Compound & Symmetry & Case & Theory & Remark & Largest local magnetic moment (spin contribution) [Bohr magnetons] \\
\hline
HfO4Sn & #216 & neutral missing hafnium atom, calculated in a cell of 24 atoms & DFT (PBE) & doubtful & 0.763 \\
(11-20) N2TaV surface & #187 & 7.1 Å thick film & DFT (PBEsol) & doubtful & 0.694 \\
MnZnPCl & R3m & sheet, 3 layers & PBE+D3(BJ) & not the ground state & 4.138 \\
ordered W0.5Mo0.5S0.5Te1.5 & #164 & neutral missing tungsten atom, calculated in a cell of 36 atoms & rev-vdW-DF2 & - & 0.000 \\